Simulation summary

[DD-PBE0 on HSE06 geometries] Si, substitutional tin atom paired with a substitutional zinc atom (Sn_{Si}–Zn_{Si}), charge -1, spin 1/2, about C3v symmetry, nucleus: Si with 4 Si at 2.35 to 2.36 Å, 7.67 Å from the atom with the most spin, mean of 3 alike: Voronoi spin population of the atom = 0.014 electrons